Computed values

tetragonal NiPd5 [P4/mmm, No. 123], (101) facet, 5.3 Å thin film | r2SCAN | surface energy 1.85 J/m²
ZrNbSe3Te [Pm] | r2SCAN+rVV10 | mean distance from Zr to its 6 nearest neighbours 2.727 Å
tetragonal PdKCsH2 [I4mm, No. 107], (110) facet, 9.0 Å thin film | HSE06 | ionization energy 3.31 eV
cubic Au3Lu3Sb4 [I-43d, No. 220], antimony-site arsenic (As_Sb), 1 of 16 replaced | PBEsol | substitution energy 0.06 eV
monoclinic PtRuTa2 [C2/m, No. 12] | PBEsol (remark: without LO-TO splitting) | highest zone-center phonon 208 cm⁻¹
tetragonal Co2Sr3O4Cl2 [I4/mmm, No. 139], (101) facet, 3.8 Å thin film | r2SCAN | surface energy 0.77 J/m²
rhombohedral BiMgO3 [R-3, No. 148], (11-20) facet, 8.4 Å thin film | MS0 | calculated smallest direct gap 1.488 eV
Pt3Cu4Al [R3m] | EAM (force field) | bulk modulus 156 GPa
monoclinic Ge5Si [P2_1/m, No. 11], (010) facet, H-capped slab of thickness 6.0 Å | HSE06 | electron affinity 2.88 eV
A15 Mo3Si [Pm-3n], W substituting for Si, 1 in 8 | r2SCAN | substitution energy 2.43 eV
Na3VBr6 [C2], (100) surface, 13.4 Å film | r2SCAN | largest spin moment on one atom 1.931 μB
Hg3S2Se [Cmc21], (010) surface, 10.9 Å film | PET-MAD-S 1.6 (machine-learned potential) | surface energy 0.20 J/m²
trigonal Al2MoNb3C2 [P3m1, No. 156], (11-20) facet, 7.7 Å thin film | PBEsol | surface energy 2.87 J/m²
tetragonal BiAu2Y2 [P4/mbm, No. 127], (100) facet, 11.8 Å thin film | HSE12 | density of states within about 0.2 eV of the Fermi level 0.506 states/eV per atom
tetragonal ZnPdSrGe2 [I-4m2, No. 119] | HSE06 | density of states within about 0.4 eV of the Fermi level 0.268 states/eV per atom
orthorhombic Al2Co5Ir [Amm2, No. 38], neutral cobalt-on-aluminum antisite defect (Co_Al) (site 1 of 2), 32-site supercell | r2SCAN | density of states within about 0.4 eV of the Fermi level 0.827 states/eV per atom | spin polarisation near the Fermi level -65.76 % | net spin moment of the cell 36.45 μB | largest spin moment on one atom 1.909 μB
Ti2HgCl4 [C2/m] | vdW-DF-cx | formation energy -1.59 eV per atom
monoclinic Hg5S3Se2 [C2, No. 5] | r2SCAN (remark: doubtful: it includes the strain energy of another functional's geometry) | formation energy -0.21 eV per atom
tetragonal Zn2Co2Cr [I4/mmm, No. 139], neutral interstitial hydrogen (H_i), vs. pure elements, 25 atoms/cell | BEEF-vdW (remark: doubtful: it includes the strain energy of another functional's geometry) | formation energy 0.51 eV
rhombohedral Ni2PtSi3 [R3m, No. 160] | rev-vdW-DF2 | density of states within about 0.4 eV of the Fermi level 0.412 states/eV per atom
tetragonal CrBaS2 [P4/nmm, No. 129], barium-site lanthanum (La_Ba), 1 of 8 replaced | r2SCAN | lattice constant a 4.607 Å | lattice constant c 9.060 Å | mean distance from the doped site to its 14 nearest neighbours 3.545 Å | change in volume per atom -0.944 %
monoclinic Bi3Te2Se2 [C2/m, No. 12], selenium-site bromine (Br_Se), 10% Br doping | PBEsol | lattice constant a 14.09 Å | lattice constant b 4.401 Å | lattice constant c 7.364 Å | mean distance from the doped site to its 5 nearest neighbours 3.180 Å | change in volume per atom 0.842 %
cubic NbO [Pm-3m, No. 221], niobium-site silicon (Si_Nb), 1 of 12 replaced | TM | density of states within about 0.4 eV of the Fermi level 0.362 states/eV per atom
FeBi2 [I4/mcm] | PBEsol+DMFT | largest lasting moment of a d shell in the paramagnet 2.104 μB | largest instantaneous moment of a d shell 2.458 μB